r2SCAN+rVV10 gives hexagonal perovskite RbNiCl3 a shear modulus μ of 10 GPa and a modulus of elasticity in tension of 25 GPa.